Computed values

According to r²SCAN+rVV10//rev-vdW-DF2, the reaction Rh(acac)(cod)* + O* → Rh(CH3C(O)CHC(CH2)O)(cod)* + OH* on Rh(111) precovered with 7.6 O per nm² (1.57 nm² cell, acac: acetylacetonate, cod: 1,5-cyclooctadiene) (remark: the same calculation in rev-vdW-DF2 missed its lab check on clean surfaces' barriers; the layer rearranges into a higher form than its reference, and a lower one may exist; the layer has a lower arrangement that the search missed; the search may have missed a lower arrangement of the layer; the slab's lower magnetic state isn't used) has an activation energy relative to the separately adsorbed reactants of 1.40 eV.
At the LAK on r²SCAN geometries level, a Ga atom (bonded to 4 O; 3.62 Å from the defect) at an O vacancy holding one H (charge +1; as H on metal; the missing O was bonded to 4 In; nearest metals In at 2.2 Å, In at 2.2 Å, In at 2.5 Å, In at 2.6 Å and Ga at 3.6 Å) in amorphous In-Ga oxide (In:Ga = 2:1) (remark: such values missed their lab check; a learned potential made the glass) shows a ⁷¹Ga NMR quadrupolar coupling parameter C_Q of 21.1 MHz.